First-principles data

compound & space group & case & method & remark & result \\
\hline
tetragonal Cs$_{2}$MgH$_{4}$ & No. 139 & - & DFT (r2SCAN) & - & rms atomic displacement of cesium per Cartesian direction at 0 K 0.047 Å; rms atomic displacement of magnesium per Cartesian direction at 0 K 0.063 Å; rms atomic displacement of hydrogen per Cartesian direction at 0 K 0.153 Å \\
orthorhombic Ba$_{3}$Sb$_{2}$O & No. 55 & - & r²SCAN and r²SCAN+rVV10 & - & ε$_{s}$ 16.1 \\
trigonal SrMg$_{2}$Sb$_{2}$ & No. 164 & T = 300 K & r²SCAN+rVV10 & - & 50% quantile of the κ$_{L}$-weighted phonon frequency distribution 62 cm^-1; 90% quantile of the κ$_{L}$-weighted phonon frequency distribution 95 cm^-1 \\
thortveitite (scandium pyrosilicate) & No. 12 & holes & HSE06 with spin–orbit coupling & - & thermopower S with 1e+18 carriers/cm³ at 600 K 809 μV/K; thermopower S with 1e+19 carriers/cm³ at 600 K 610 μV/K; thermopower S with 1e+20 carriers/cm³ at 600 K 413 μV/K; thermopower S with 1e+21 carriers/cm³ at 600 K 223 μV/K \\
rhombohedral Sb$_{2}$TeSe$_{2}$ & No. 166 & electrons & HSE06 with spin–orbit coupling & - & maximum power factor divided by relaxation time at 300 K with a Seebeck coefficient magnitude of at least 100 μV/K 9.1 ×10¹⁰ W/(m K² s); maximum power factor divided by relaxation time at 600 K with a Seebeck coefficient magnitude of at least 100 μV/K 22 ×10¹⁰ W/(m K² s) \\
orthorhombic AgHg$_{2}$BS$_{4}$ & No. 31 & holes & r²SCAN with spin–orbit coupling & The undoped crystal's own electrons and holes change the coefficient by 10 μV/K or more up to 10¹⁸ per cm³ at 900 K, and the second set's often at heavier doping and lower temperature too. Those values hang on the gap, and on giving electrons and holes the same relaxation time. r2SCAN usually makes a gap too narrow. HSE06 gives these bands a gap of 1.63 eV & thermopower S with 1e+18 carriers/cm³ at 900 K 514 μV/K; thermopower S with 1e+19 carriers/cm³ at 900 K 546 μV/K; thermopower S with 1e+20 carriers/cm³ at 900 K 353 μV/K; thermopower S with 1e+21 carriers/cm³ at 900 K 172 μV/K \\
Sr3DyRhO6 & R-3c & - & DFT (r2SCAN) & - & largest ω$_{LO}$ among the polar modes 598 cm^-1 \\
monoclinic CuInTeS & No. 9 & holes & r²SCAN with spin–orbit coupling & The undoped crystal's own electrons and holes change the coefficient by 10 μV/K or more up to 10¹⁸ per cm³ at 600 K and up to 10¹⁹ at 900 K, and the second set's often at heavier doping and lower temperature too. Those values, of which some even have their sign reversed, hang on the gap, and on giving electrons and holes the same relaxation time. r2SCAN usually makes a gap too narrow. HSE06 gives these bands a gap of 1.00 eV & thermopower S with 1e+18 carriers/cm³ at 300 K 498 μV/K; thermopower S with 1e+19 carriers/cm³ at 300 K 308 μV/K; thermopower S with 1e+20 carriers/cm³ at 300 K 154 μV/K; thermopower S with 1e+21 carriers/cm³ at 300 K 65 μV/K \\
tetragonal La$_{2}$Hf$_{2}$O$_{5}$S$_{2}$ & No. 139 & - & DFT (r2SCAN) & - & phonon cutoff frequency 962 cm^-1; highest long-wavelength LO phonon frequency ω$_{LO}$ 962 cm^-1; first moment of the normalized phonon density of states 282 cm^-1; Θ$_{D}$ from the first moment of the phonon DOS 541 K; maximum phonon gap 85 cm^-1; vibrational energy at 0 K 52.5 meV per atom \\
NdB3O6 & C2/c & - & DFT (r2SCAN) & - & rms atomic displacement of neodymium per Cartesian direction at 0 K 0.031 Å; rms atomic displacement of boron per Cartesian direction at 0 K 0.051 Å; rms atomic displacement of oxygen per Cartesian direction at 0 K 0.056 Å \\
rhombohedral Tl$_{3}$SbS$_{3}$ & No. 160 & - & r²SCAN+rVV10 and r²SCAN & signs depend on the cell's orientation & piezoelectric coefficient d$_{15}$ 18.2 pC/N; piezoelectric coefficient d$_{22}$ -1.6 pC/N; piezoelectric coefficient d$_{31}$ 0.8 pC/N; piezoelectric coefficient d$_{33}$ 6.8 pC/N \\
monoclinic Bi$_{6}$ZrO$_{8}$(PO$_{4}$)$_{2}$ & No. 5 & - & DFT (r2SCAN) & without LO-TO splitting & highest-frequency Γ mode without LO–TO splitting 1117 cm^-1 \\
hexagonal Y$_{3}$CuSiSe$_{7}$ & No. 173 & - & DFT (r2SCAN) & - & wavenumber of the most intense Raman band 226 cm^-1; area percentage of the strongest Raman peak 36; scattering efficiency per unit path length and solid angle of the strongest Raman peak 1200 ×10⁻⁹ per cm per sr; differential Raman cross section per unit volume summed over all lines 3300 ×10⁻⁹ per cm per sr; average electronic dielectric constant 7.97 \\
monoclinic Ge$_{3}$As$_{2}$P & No. 12 & - & r²SCAN+rVV10 and r²SCAN & - & average ħω_LO 30 meV \\
hexagonal La$_{4}$NS$_{3}$Cl$_{3}$ & No. 186 & - & DFT (r2SCAN) & - & formation energy per atom -2.56 eV/atom \\
tetragonal Ca$_{2}$TeF$_{2}$ & No. 139 & - & DFT (r2SCAN) & without LO-TO splitting & highest-frequency Γ mode without LO–TO splitting 322 cm^-1 \\
monoclinic Ba$_{2}$Ca$_{3}$Bi$_{4}$ & No. 14 & electrons & r²SCAN with spin–orbit coupling & The undoped crystal's own electrons and holes change the coefficient by 10 μV/K or more up to 10¹⁸ per cm³ at 300 K, up to 10²⁰ at 600 K and up to 10²⁰ at 900 K, and the second set's often at heavier doping and lower temperature too. Those values, of which some even have their sign reversed, hang on the gap, and on giving electrons and holes the same relaxation time. r2SCAN usually makes a gap too narrow. HSE06 gives these bands a gap of 0.31 eV & maximum S²σ/τ at 300 K 9.0 ×10¹⁰ W/(m K² s); maximum S²σ/τ at 600 K 16 ×10¹⁰ W/(m K² s); maximum S²σ/τ at 900 K 16 ×10¹⁰ W/(m K² s) \\
monoclinic GeSi$_{2}$S$_{6}$ & No. 15 & - & DFT (r2SCAN) & - & Ge phonon band center 203 cm^-1; Si phonon band center 384 cm^-1; S phonon band center 252 cm^-1 \\
rhombohedral Y$_{6}$PtO$_{12}$ & No. 148 & - & DFT (r2SCAN) & without LO-TO splitting & highest-frequency Γ mode without LO–TO splitting 641 cm^-1 \\
orthorhombic KFeCl$_{3}$ & No. 62 & T = 300 K & r²SCAN+U & - & median phonon group velocity (heat-carrying modes, minimum-κ direction) 1.7 km s⁻¹; median lifetime of heat-carrying phonons along the direction of lowest thermal conductivity 5.5 ps \\
monoclinic Sr$_{5}$As$_{2}$P$_{6}$ & No. 12 & T = 600 K & r²SCAN+rVV10 & - & intragrain lattice thermal conductivity along a for a grain size of 100 nm 1.2 W/(m·K); lattice thermal conductivity κ$_{L}$ of an individual 100 nm crystallite along the b axis 1.2 W/(m·K); lattice thermal conductivity κ$_{L}$ of an individual 100 nm crystallite along the c axis 1.2 W/(m·K) \\
monoclinic Ag$_{3}$PdF$_{6}$ & No. 14 & - & r²SCAN and HSE06 & - & ε$_{s}$ 7.9 \\
orthorhombic EuMgH$_{4}$ & No. 36 & - & r²SCAN and HSE06 & - & square of the largest thickness-shear coupling factor k 10.0 %; maximum e$_{31}$,f of a clamped film 0.85 C/m2; (e$_{31}$,f²/ε)_max 7.4 GPa \\
orthorhombic Sr$_{3}$LaMnCrO$_{8}$ & No. 38 & - & r²SCAN+U & - & phonon cutoff frequency 790 cm^-1; first moment of the normalized phonon density of states 315 cm^-1; Θ$_{D}$ from the first moment of the phonon DOS 604 K; maximum phonon gap 0 cm^-1; vibrational energy at 0 K 58.5 meV per atom; specific heat at constant volume at 298 K 0.443 kJ/(kg K) \\